Simulation summary

According to r²SCAN shifted to the HSE06 gap, MgMo2O7 in #14 (remark: the DFT code lacked the memory to interpolate this spectrum, and summed it over its coarse mesh of k-points alone, so its values can be far off) has an index of refraction along a at a wavelength of 589 nm of 1.89, a refractive index at 589 nm for light polarized along b of 1.97 and a RI (λ = 589 nm, ⊥ ab plane) of 1.98.

According to r²SCAN+rVV10, C12H18Br2 in P21/c has an energy above hull (E_hull) of 120 meV/atom, a cohesive energy of the solid of 4.37 eV atom⁻¹ and a mass density of 1.86 g/cm³.

At the r2SCAN meta-GGA level, Cr2IrAl2B2 in #65 shows a Cr 3d partial density of states at the Fermi level per eV per Cr atom of 0.73, an Ir 5d partial density of states at the Fermi level per eV per Ir atom of 0.11, an Al 3p partial density of states at the Fermi level per eV per Al atom of 0.057 and a B 2p partial density of states at the Fermi level per eV per B atom of 0.041.

At the r2SCAN meta-GGA level, CaMg3Cu8 in #160 shows a reflectivity (450 nm) of 57 %, a reflectivity (550 nm) of 72 %, a reflectivity (633 nm) of 76 % and a reflectivity (650 nm) of 78 %.

At the r2SCAN meta-GGA level, YFe6Si6 in P6/mmm shows a calculated bandgap of 0.00 eV.

At the r2SCAN meta-GGA level, Li3CaCuN2 in #74 shows a mean Bader basin volume V_Bader of Li of 3.4 Å³, a mean Bader basin volume V_Bader of Ca of 13.9 Å³, a mean Bader basin volume V_Bader of Cu of 19.2 Å³ and a mean Bader basin volume V_Bader of N of 22.8 Å³.

According to r2SCAN meta-GGA, Y5Co2Ag in #140 has an electron count per formula unit in the interstitial region of 0.03.

At the r2SCAN meta-GGA level, MgCrIr4Ga2 in #123 shows a K_0 of 230 GPa.

According to r2SCAN meta-GGA, Y2Ag2Au in #139 has a spectral position of the reflectivity minimum of 450 nm and a reflectivity at the dip of 41 %.

At the r2SCAN meta-GGA level, 193Ir Mössbauer spectroscopy of WNi5Ir4 in #2 shows a site-averaged isomer shift δ_IS (rel. to Ir metal) of 0.76 mm/s.

According to r²SCAN shifted to the HSE06 gap, Ho2ReO5 in #87 has a n_o(589 nm) of 2.47 and a RI at 589 nm (along c) of 2.70.

According to r²SCAN+rVV10, VHSe in #11 has a reflectivity (450 nm) of 42 %, a reflectivity (550 nm) of 40 %, a reflectivity (633 nm) of 34 % and a reflectivity (650 nm) of 33 %.

According to r2SCAN meta-GGA, Y4ZrSi3 in #162 has an average Bader charge of Y of 1.44 e, an average Bader charge of Zr of 1.18 e and an average Bader charge of Si of -2.16 e.

According to r2SCAN meta-GGA, LaCuSi in #194 has a spectral position of the reflectivity minimum of 500 nm and a reflectivity at the dip of 37 %.

At the r2SCAN meta-GGA level, Heusler ScCu2Ga in Fm-3m shows a mean Bader basin volume V_Bader of Sc of 10.3 Å³, a mean Bader basin volume V_Bader of Cu of 15.4 Å³ and a mean Bader basin volume V_Bader of Ga of 16.5 Å³.

According to r2SCAN meta-GGA, NaYb(CO3)2 in Pmc21 has an average Bader charge of Na of 0.89 e, an average Bader charge of Yb of 2.23 e, an average Bader charge of C of 2.38 e and an average Bader charge of O of -1.31 e.